Computed values

| crystal | space group | theory | volume [A^3/atom] |
|---|---|---|---|
| rhombohedral Zr2InN | #160 | PET-OMAD-S (machine-learned potential) | 17.1 |